DFT results

Within HSE06, $\mathrm{Ge_{Zr}}$–$\mathrm{Al_{Zr}}$ in monoclinic zirconium dioxide (charge 0, spin 1/2, about C1 symmetry, nucleus: O with 1 Al at 1.96 Å and 2 Zr at 2.02 to 2.04 Å, 2.5 Å from the atom with the most spin) (remark: a lower, rearranged state exists) is found to have an isotropic ¹⁷O hyperfine coupling a of -8.68 MHz, an axial ¹⁷O hyperfine coupling b (A∥ = a + 2b) of -7.75 MHz, a quadrupole coupling eQVzz/h of ¹⁷O of -0.73 MHz, a field-gradient asymmetry η of 0.42, a net spin on the atom (in its Voronoi cell) of 0.042 electrons and a net s spin on the atom (in its PAW sphere) of 0.001 electrons.
The point defect $\mathrm{Au_{Ga}}$ in beta-gallium(III) oxide in C2/m (charge +1, spin 1/2, on the Ga site with 6 O at a mean 2.00 Å, about C1 symmetry, nucleus: O with 2 Ga at 1.84 to 1.93 Å and 1 Au at 2.18 Å, 2.18 Å from the atom with the most spin) was studied in DD-PBE0 on HSE06 geometries, where its isotropic ¹⁷O hyperfine coupling a equals -92.4 MHz, its axial ¹⁷O hyperfine coupling b (A∥ = a + 2b) equals -48.0 MHz, its quadrupole coupling eQVzz/h of ¹⁷O equals 6.58 MHz and its net spin on the atom (in its Voronoi cell) equals 0.286 electrons.
Within HSE06, $\mathrm{Va_{O}}$–$\mathrm{W_{Hf}}$ in monoclinic hafnia in P2$_{1}$/c (charge 0, spin 1, on the O site with 4 Hf at a mean 2.20 Å, about C1 symmetry, nucleus: O with 2 Hf at 2.04 to 2.10 Å and 1 W at 2.06 Å, 2.06 Å from the atom with the most spin) is found to have an isotropic ¹⁷O hyperfine coupling a of 1.56 MHz, an axial ¹⁷O hyperfine coupling b (A∥ = a + 2b) of -3.29 MHz, a quadrupole coupling eQVzz/h of ¹⁷O of -2.69 MHz, a field-gradient asymmetry η of 0.36, a net spin on the atom (in its Voronoi cell) of 0.093 electrons and a net p spin on the atom (in its PAW sphere) of 0.030 electrons.
Within r2SCAN on HSE06 geometries, $\mathrm{Zr_{Al}}$–$\mathrm{Ge_{Al}}$ in alpha-aluminum oxide (charge -1, spin 1/2, about C3 symmetry, nucleus: O with 3 Al at 1.82 to 1.92 Å and 1 Ge at 2.00 Å, 2.0 Å from the atom with the most spin, mean of 3 alike) (remark: in a test radical the isotropic part was over 25% off the all-electron value) is found to have an isotropic ¹⁷O hyperfine coupling a of -55.0 MHz and an axial ¹⁷O hyperfine coupling b (A∥ = a + 2b) of -11.1 MHz.
The point defect $\mathrm{Pt_{Hf}}$ in HZO in Pc (polar orthorhombic phase, Hf and Zr in alternate (001) planes, charge +1, spin 1/2, about C1 symmetry, nucleus: O with 1 Pt at 1.97 Å and 2 Zr at 2.06 to 2.22 Å, 2.91 Å from the atom with the most spin) was studied in r2SCAN on HSE06 geometries (remark: in a test radical the isotropic part was over 25% off the all-electron value), where its isotropic ¹⁷O hyperfine coupling a equals -10.0 MHz and its axial ¹⁷O hyperfine coupling b (A∥ = a + 2b) equals -7.99 MHz.
Within DD-PBE0 on HSE06 geometries, the point defect $\mathrm{Cd_{Si}}$ in quartz (silicon dioxide) in P3$_{2}$21 (charge -1, spin 1/2, about C1 symmetry, nucleus: O with 2 Si at 1.60 to 1.62 Å, 2.55 Å from the atom with the most spin) is found to have an isotropic ¹⁷O hyperfine coupling a of -5.74 MHz, an axial ¹⁷O hyperfine coupling b (A∥ = a + 2b) of -8.04 MHz, a quadrupole coupling eQVzz/h of ¹⁷O of -5.46 MHz and a net spin on the atom (in its Voronoi cell) of 0.039 electrons.
Within r2SCAN on HSE06 geometries, the point defect $\mathrm{Mn_{Mg}}$ in periclase (magnesia) (charge +1, spin 2, about D4h symmetry, nucleus: O with 1 Mn at 1.98 Å and 5 Mg at 2.12 to 2.26 Å, 1.98 Å from the atom with the most spin, mean of 4 alike) (remark: in a test radical the isotropic part was over 25% off the all-electron value) is found to have an isotropic ¹⁷O hyperfine coupling a of -3.00 MHz and an axial ¹⁷O hyperfine coupling b (A∥ = a + 2b) of 1.49 MHz.
Within DD-PBE0 on HSE06 geometries, the point defect $\mathrm{Zn_{Y}}$ in cubic yttria (charge -2, spin 1/2, on the Y site with 6 O at a mean 2.28 Å, about C1 symmetry, nucleus: O with 4 Y at 2.22 to 2.29 Å, 3.67 Å from the atom with the most spin) (remark: this charge is never the stable one) is found to have an isotropic ¹⁷O hyperfine coupling a of -17.2 MHz, an axial ¹⁷O hyperfine coupling b (A∥ = a + 2b) of -3.89 MHz, a quadrupole coupling eQVzz/h of ¹⁷O of -0.90 MHz and a net spin on the atom (in its Voronoi cell) of 0.057 electrons.
$\mathrm{N_{O}}$–$\mathrm{N_{O}}$ in α-quartz germania in P3$_{1}$21 (charge -1, spin 1/2, about C1 symmetry, nucleus: O with 2 Ge at 1.73 to 1.77 Å, 2.91 Å from the atom with the most spin) was studied in PBEsol on HSE06 geometries (remark: this charge is never the stable one), where its isotropic ¹⁷O hyperfine coupling a equals -4.23 MHz, its axial ¹⁷O hyperfine coupling b (A∥ = a + 2b) equals -3.40 MHz, its quadrupole coupling eQVzz/h of ¹⁷O equals -7.50 MHz and its net spin on the atom (in its Voronoi cell) equals 0.020 electrons.
$\mathrm{H_{i}}$–$\mathrm{Ga_{Ti}}$ in rutile titania in P4$_{2}$/mnm (charge -1, spin 1/2, about C1 symmetry, nucleus: O with 3 Ti at 1.88 to 2.04 Å, 2.04 Å from the atom with the most spin) was studied in PBEsol on HSE06 geometries, where its isotropic ¹⁷O hyperfine coupling a equals 3.57 MHz, its axial ¹⁷O hyperfine coupling b (A∥ = a + 2b) equals -1.62 MHz, its quadrupole coupling eQVzz/h of ¹⁷O equals 1.07 MHz and its net spin on the atom (in its Voronoi cell) equals 0.010 electrons.